{"compound": "Al2In2S3Se", "space_group": "Pm", "system": "ε_biax = +1.5% in the (010) plane", "method": "GW (G0W0@PBE)", "theoretical bandgap energy [eV]": 2.13}